{"formula": "Ga4SnSb3", "sg": "I-42m", "case": "(110) surface plane", "xc": "r²SCAN", "surface energy [J/m²]": 0.58}
{"formula": "Mg4SiN4", "sg": "Cmcm", "xc": "r2SCAN, without spin-orbit coupling, at 300 K", "density-of-states mass of the electrons [mₑ]": 0.29, "density-of-states mass of the holes [mₑ]": 3.08}
{"formula": "Li2BeSnTe4", "sg": "Pc", "xc": "r2SCAN+rVV10", "density [g/cm³]": 4.62, "energy above competing phases [meV/atom]": 12, "cohesive energy [eV/atom]": 3.19}
{"formula": "MgCd3Se4", "sg": "P-43m", "case": "temperature: 300", "xc": "Boltzmann equation in r2SCAN+rVV10", "mean lattice thermal conductivity at 300 K by the Boltzmann equation in r2SCAN [W/(m K)]": 4.76, "lattice thermal conductivity in its worst direction at 300 K by the Boltzmann equation in r2SCAN [W/(m K)]": 4.76, "ratio of the best direction's lattice thermal conductivity to the worst's at 300 K by the Boltzmann equation in r2SCAN": 1.00, "mean width of the phonons, as a share of their frequency, in r2SCAN with dispersion forces at 300 K [%]": 1.9, "share of the lattice thermal conductivity that is tunnelling between modes at 300 K by the Boltzmann equation in r2SCAN [%]": 3.40}
{"formula": "HgCdZn2S4", "sg": "I-42m", "xc": "r2SCAN+rVV10", "net magnetic moment [μB per atom]": 0.00}
{"formula": "Li2AgPO4", "sg": "Pmn2_1", "xc": "HSE", "calculated band gap [eV]": 4.02}
{"formula": "Na4Ga3Si3O12Br", "sg": "P-43n", "xc": "r²SCAN", "volume [Å³ per atom]": 15.8}
{"formula": "wurtzite MgSe", "case": "temperature: 300", "xc": "r²SCAN", "lattice thermal conductivity in its best direction at 300 K by the Boltzmann equation in r2SCAN [W/(m K)]": 26.63, "mean lattice thermal conductivity with one isotope of each element at 300 K by the Boltzmann equation in r2SCAN [W/(m K)]": 26.75, "share of the heat-carrying phonons' scattering that is by four-phonon collisions at 300 K by the Boltzmann equation in r2SCAN [%]": 18.8, "free path beyond which half of the heat is carried at 300 K by the Boltzmann equation in r2SCAN [nm]": 85.6, "lattice thermal conductivity along a at 300 K by the Boltzmann equation in r2SCAN [W/(m K)]": 23.14, "lattice thermal conductivity along b at 300 K by the Boltzmann equation in r2SCAN [W/(m K)]": 23.14}
{"formula": "FeVO4-II", "xc": "r2SCAN+U", "lowest optical vibration at Γ [cm⁻¹]": 155}
{"formula": "TaW3", "sg": "Fm-3m", "xc": "r2SCAN, from the Fermi surface", "mean plasma frequency [eV]": 6.95}
{"formula": "ErBiV2W2O12", "sg": "P21", "case": "temperature: 300", "xc": "Boltzmann equation in r2SCAN+U", "remark": "without scattering by spins", "mean lattice thermal conductivity in r2SCAN+U at 300 K [W/(m K)]": 3.33, "lattice thermal conductivity in its worst direction at 300 K by the Boltzmann equation in r2SCAN+U [W/(m K)]": 2.64, "ratio of the best direction's lattice thermal conductivity to the worst's at 300 K by the Boltzmann equation in r2SCAN+U": 1.59}
{"formula": "monoclinic LaS2", "xc": "r2SCAN+rVV10", "shear modulus [GPa]": 41, "Young's modulus [GPa]": 105}